First-principles data

crystal; space group; system; method; calculated largest Eg near the Fermi energy [eV]; calculated occupied-unoccupied gap [eV]; lab value
MgHgZn4Te6; Cm; Al substituting for Zn (site 1 of 4), 8.33% Al; HSE; 1.502; 0.000; -
2H-CuScO2; P63/mmc; -; evGW0@r2SCAN; 3.772; 3.772; CuScO2 (phase not stated): optical gap 3.3 eV